DFT results

crystal, symmetry, functional, result
In4SSe, C2/m, HSE06 hybrid DFT, density of states within about 0.2 eV of the Fermi level 0.260 states/eV per atom
InHfS2, "R-3m, no. 166", DFT (PBEsol), density of states within about 0.2 eV of the Fermi level 0.398 states/eV per atom; mean Fermi velocity 6.240 10⁵ m/s; shear modulus (Hill average) 15.36 GPa; Young's modulus (Hill average) 41.08 GPa; elastic constant C11 100.9 GPa; elastic constant C12 29.11 GPa